First-principles data

We ran HSE06, on the structure from r2SCAN+rVV10 on Sr₂B₆O₁₁ [P-1] and found that its ion-clamped dielectric constant from the HSE06 hybrid functional is 2.40.
When HgMoAsPSe₂ [P3m1] is calculated with HSE06, on the structure from r2SCAN+rVV10, the ion-clamped dielectric constant from the HSE06 hybrid functional is 14.30.
When CaSnTe2 [P4/nmm] is calculated with HSE06, on the structure from r2SCAN+rVV10, the ion-clamped dielectric constant from the HSE06 hybrid functional is 18.24.
We ran HSE06, on the structure from r2SCAN+rVV10 on Ti(SeO₃)₂ [P2₁/c] and found that its ion-clamped dielectric constant from the HSE06 hybrid functional is 4.00.
We ran HSE06, on the structure from r2SCAN on aluminum nitride [P6₃mc] and found that its ion-clamped dielectric constant from the HSE06 hybrid functional is 3.47. In the lab, AlN (zinc blende, F-43m) shows an electronic permittivity of 4.2.
We ran HSE06, on the structure from r2SCAN on SrHg₃B₄O₁₀ [P1] and found that its ion-clamped dielectric constant from the HSE06 hybrid functional is 3.10.
We ran HSE06, on the structure from r2SCAN on CuGa₂AsSe₂ [I-4m2] and found that its ion-clamped dielectric constant from the HSE06 hybrid functional is 8.87.
We ran HSE06, on the structure from r2SCAN on K₃TaNb₂B₆O₁₈ [Pc] and found that its ion-clamped dielectric constant from the HSE06 hybrid functional is 3.02.
When PtS2 [R-3m] is calculated with HSE06, on the structure from r2SCAN+D4, the ion-clamped dielectric constant from the HSE06 hybrid functional is 10.20.
When cristobalite-like germanium diselenide [I-42d] is calculated with HSE06, on the structure from r2SCAN+rVV10, the ion-clamped dielectric constant from the HSE06 hybrid functional is 6.53.
When V₂MoO₈ [Cmm2] is calculated with HSE06, on the structure from r2SCAN+rVV10, the ion-clamped dielectric constant from the HSE06 hybrid functional is 5.22.
When La₂Ti₄O₁₁ [P6₃] is calculated with HSE06, on the structure from r2SCAN, the ion-clamped dielectric constant from the HSE06 hybrid functional is 5.38.
When KLiO₂ [P6₃/mmc] is calculated with HSE06, on the structure from r2SCAN, the ion-clamped dielectric constant from the HSE06 hybrid functional is 2.49.
We ran HSE06, on the structure from r2SCAN on calcium peroxide [I4/mmm] and found that its ion-clamped dielectric constant from the HSE06 hybrid functional is 3.02.
We ran HSE06, on the structure from r2SCAN on silicon sesquioxide [R-3c] and found that its ion-clamped dielectric constant from the HSE06 hybrid functional is 2.59.
We ran HSE06, on the structure from r2SCAN on GdAu3O6 [I41/a] and found that its ion-clamped dielectric constant from the HSE06 hybrid functional is 5.74.